At the DFT (LDA) level, a (001) film of Sn (about 9 Å thick) shows a work function of 4.13 eV. According to DFT-PBE, a (110) slab of titania (about 13 Å thick) has an ionization energy of 7.32 eV. At the DFT (LDA) level, a 2D sheet of orthorhombic ordered TlCl0.5I0.5 in Amm2 (3 layers) shows a computed smallest direct gap of 1.328 eV. At the MACE-MPA-0+D3(BJ) (machine-learned potential) level, rhombohedral ScAl3O6 (scandium aluminum oxide) in R3 shows a bulk modulus of 212 GPa. According to DFT-PBEsol, the trigonal CGe2Si2Sn (11-20) surface in P3m1 (7.6 Å film) has a mean distance to the nearest neighbour of 2.175 Å, a distance between the film's outermost nuclei of 6.915 Å and a shortest distance between two atoms of 1.784 Å. At the DFT (LDA) level, the (010) surface of monoclinic Ni2AuAg intermetallic in C2/m (6.9 Å film) shows a net moment of 0.26 μB/atom. At the DFT-PBE level, the (11-20) surface of Nb2AlC MAX phase in P63/mmc (7.8 Å film) shows a density of states within about 0.2 eV of the Fermi level of 0.636 states/eV per atom. According to DFT (LDA), a neutral F vacancy (next to 2 Co) in Na2FeCoF6 in C2/m (30-atom cell) has a net spin moment of the cell of 20 μB and a largest spin moment on one atom of 3.725 μB.